Compound	Space group	Theory	Result
PtGeO3	R-3	DFT-r2SCAN	volume 18 Å³/atom
HfCuIn	F-43m	DFT-PBEsol	shear modulus 66 GPa; Young's modulus 167 GPa
LaCo4Ru	Cmmm	DFT-PBEsol	density 9.14 g/cm³; states at Fermi level 1.75 per eV per atom
Na2LaSe	P4/nmm	DFT-PBEsol	volume 33 Å³/atom